crystal & symmetry & case & functional & density of states within about 0.4 eV of the Fermi level [states/eV per atom] \\
\hline
TaAg2Pt2 & Cm, no. 8 & - & optB86b-vdW & 0.376 \\
Zr4ZnN3 & P6_3/mmc, no. 194 & V_Zr^0 (6-fold site), 48-atom cell & HSE & 0.345 \\
AgCu2Al5 & Cm, no. 8 & - & r²SCAN & 0.274 \\
Ru5Ni3 & P-6m2, no. 187 & Ag_Ru (site 2 of 3), 5% Ag & r²SCAN & 1.199 \\